Computed values

We ran LDA on ordered Rb₀.₅K₀.₅Se₀.₅S₀.₅ in P3m1 and found that its hole conductivity effective mass (directional harmonic mean) is 2.028 m₀.
When MgPb₂SSe₂ in P3m1 is calculated with WC, the hole conductivity effective mass (directional harmonic mean) is 0.203 m₀.
We ran TASK on Li₂SrPbBi₂ in P-3m1 and found that its hole conductivity effective mass (directional harmonic mean) is 0.243 m₀ and its median optical transition energy E_med is 2.436 eV.
When ordered Al₀.₄Ga₀.₆Sb₀.₄As₀.₆ in Cm is calculated with r²SCAN, the hole conductivity effective mass (directional harmonic mean) is 0.160 m₀, the maximum zone-centre phonon frequency ω_max of the modelled cell is 353.7 cm^-1 and the mixing energy relative to Al₅Sb₂As₃ and Ga₅Sb₂As₃ in the Cm structure is -6.465 meV per atom.
We ran GGA-PBEsol on KCuAgBiCl₆ in R3 (remark: doubtful) and found that its hole conductivity effective mass (directional harmonic mean) is 2.849 m₀.
When CdIn₂SiN₄ in I-42m is calculated with GGA-PBEsol, the hole conductivity effective mass (directional harmonic mean) is 0.954 m₀, the Hill shear modulus is 68.05 GPa, the VRH Young's modulus is 178.5 GPa, the c11 is 226.1 GPa and the c12 is 124.8 GPa.
We ran r2SCAN+SOC on TlMgAlCl₆ in P312 (remark: doubtful) and found that its hole conductivity effective mass (directional harmonic mean) is 0.750 m₀.
We ran MVS on Ag₂HgGeS₂Se₂ in Fmm2 (remark: doubtful) and found that its hole conductivity effective mass (directional harmonic mean) is 0.798 m₀.